Simulation summary

r2SCAN gives intermetallic CrPt₂Au [P4/mmm] a calculated energy band gap of 0.00 eV.
r2SCAN predicts that Mn5Ga2Si [I4/mmm] has a Vzz at the Ga nucleus of -6.07 ×10²¹ V/m², a gallium electric field gradient (EFG) asymmetry parameter of 0.00, an unsigned quadrupole coupling constant (QCC) of Ga of 25.1 MHz, a highest-frequency Ga NQR line of 12.5 MHz, a Vzz at the Si nucleus of -1.05 ×10²¹ V/m² and a silicon electric field gradient (EFG) asymmetry parameter of 0.00.
r2SCAN+U predicts that the uranium niobium oxide UNb₂O₇ [Cmcm] has a plasma frequency of 0.26 eV, a root-mean-square Fermi velocity of 1.42 ×10⁵ m/s, an ωp,min of 0.01 eV, a maximum plasma energy ħω_p of 0.33 eV, a product of resistivity and electron mean free path along the most favourable axis of 732 ×10⁻¹⁶ Ω m² and a charge-current spin polarization Pj of 72 %.
r2SCAN predicts that the calcium zinc oxide Ca₃ZnO [Pm3̄m] has an elastic stiffness C11 of 75.7 GPa, an elastic stiffness C12 of 39.4 GPa and an elastic stiffness C44 of 44.1 GPa.
r2SCAN+rVV10 predicts that the manganese vanadium selenide MnVSe₄ [P2/m] has a Mn 3d contribution to N(EF) in states per eV per Mn atom of 0.13, a V 3d contribution to N(EF) in states per eV per V atom of 0.90 and a Se 4p contribution to N(EF) in states per eV per Se atom of 0.27.
r2SCAN+U gives V2Si2O7 [Fd-3m] a 300 K effective density of valence-band states NV of 3.8e+20 cm⁻³, an energy separation to the next valence band of the same spin of 0.00 eV and an energy offset to the valence-band maximum of the other spin channel of 1.28 eV.
r2SCAN+rVV10 predicts that the potassium lead tantalum sulfide K₃Pb₂TaS₆ [C2/m] has an energy above the hull (EAH) of 41 meV atom⁻¹, a cohesive energy of 4.15 eV/atom, a mass per unit volume of 4.89 g cm⁻³ and a formation energy per atom including spin-orbit coupling of -1.128 eV/atom.
r2SCAN gives intermetallic HfRh₅In₄ [P4/mmm] a plasma frequency of 3.61 eV, a root-mean-square Fermi velocity of 3.95 ×10⁵ m/s, an interconnect figure of merit ρλ of 16.6 ×10⁻¹⁶ Ω m², an ωp,min of 2.52 eV, a maximum plasma energy ħω_p of 4.04 eV and a product of resistivity and electron mean free path along the most favourable axis of 12.6 ×10⁻¹⁶ Ω m².
Experimentally, MgSO4 (orthorhombic) has a refractive index of 1.56 (at 589 nm, 298 K). r2SCAN shifted to the HSE06 gap predicts that MgSO4 [Pmn21] has a zero-frequency electronic refractive index of 1.62, an electronic contribution to the dielectric constant of 2.62, a real refractive index (589 nm) of 1.63, a zero-frequency electronic birefringence Δn(0) of 0.030, a birefringence (λ = 589 nm) of 0.031 and an Abbe no. of 91.
r2SCAN+rVV10 gives CsLuS2 [P63/mmc] a pressure coefficient of the band gap dE_g/dP of -46.8 meV/GPa, a calculated slope of Eg versus the natural logarithm of volume of 2.33 eV and a B of 49.9 GPa.
r2SCAN predicts that the scandium lead nitride Sc₄Pb₂N [I4/mmm] has an imaginary part of the dielectric constant due to interband transitions at 0.5 eV of 21, an imaginary part of the dielectric constant due to interband transitions at 0.75 eV of 22, an imaginary part of the dielectric constant due to interband transitions at 1 eV of 16, an imaginary part of the dielectric constant due to interband transitions at 1.25 eV of 17, an imaginary part of the dielectric constant due to interband transitions at 1.5 eV of 18 and an imaginary part of the dielectric constant due to interband transitions at 2 eV of 20.
HSE06 predicts that the manganese scandium tungsten oxide MnScWO₆ [P4₂nm] has a highest Mn on-site moment magnitude within atom-centered spheres of 3.37 μ_B.